First-principles data

DFT-HSE06 gives CMn2 [C2/m] (spins up-down-up-down) a magnetization M of 0.05 μB per atom.
DFT-HSE06 gives Ba2UCrO6 [Fm-3m] a calculated electronic band gap of 3.81 eV.
DFT-HSE06 predicts that β-MoSi2 [P6222] (-0.5% uniaxial strain along [11-20]) has a calculated electronic band gap of 0.52 eV.
SevenNet-l3i5 (machine-learned potential) gives tetragonal KSnTe2 [I4/mcm] a ΔEf of -0.59 eV per atom.
DFT-PBEsol gives monoclinic SnCdSSe [P2/m] (biaxial ε∥ = -2.4%, (001) plane) a reflectance (589 nm) of 42.41 %, a RI at 589 nm of 3.735, a RI at 193 nm of 1.011 and an absorption index k at 193 nm of 1.908.
DFT-r2SCAN predicts that NiMoF6 [R-3] (+1.2% uniaxial strain along [0001]) has a calculated electronic band gap of 0.58 eV.
DFT-PBEsol gives orthorhombic Ba7Y3C2 [Cmmm] a ΔEf of 0.56 eV per atom.
DFT-r2SCAN gives orthorhombic Ba2Pd3O5 [Cmmm] a calculated electronic band gap of 0.00 eV.
r²SCAN+rVV10 gives monoclinic InTeCl (indium telluride chloride) [C2/m] (using the RhTeCl cell parameters) a mean distance to the closest neighbouring atom of 2.625 Å and a ⟨d⟩ from the In site to its 6 NNs of 2.718 Å.
MS-PBEl gives PuIr2Si2 [P4/nmm] (+2.25% uniaxial strain along [110]) (remark: not the ground state) an electronic density of states near the Fermi level (within about 0.2 eV) of 1.684 states/eV per atom, a spin polarisation in the vicinity of the Fermi level of 72.97 % and a highest spin magnetic moment among all atomic sites of 4.904 Bohr magnetons.
rev-vdW-DF2 predicts that monoclinic HfSSe [P2] (remark: doubtful: it relaxed to a cell whose proportions differ from the given one's by over 8%) has a Voigt–Reuss–Hill shear modulus of 9.43 GPa, a Young's modulus (Voigt–Reuss–Hill average) of 24.54 GPa and a ν_VRH of 0.301.
DFT-HSE06 gives rhombohedral Ca3FeRuO8 [R3m] a magnetization M of 0.46 μB per atom.
DFT-r2SCAN predicts that TaSi3C4 [Amm2] (at 12 GPa) has a volume of 10.8 Å3/atom.
OFR2 gives tetragonal RuGe2 [P4/mmm] an electronic density of states near the Fermi level (within about 0.2 eV) of 0.242 states/eV per atom and a mean Fermi velocity ⟨vF⟩ of 3.245 10⁵ m/s.
DFT-PBEsol gives orthorhombic LaBiIn2O6 [Pmn21] (biaxial ε∥ = -1%, (010) plane) a volume of 13.7 Å3/atom.
HSEsol predicts that GeSiCSn [I212121] (+2% uniaxial strain along [010]) has a calculated electronic band gap of 0.96 eV.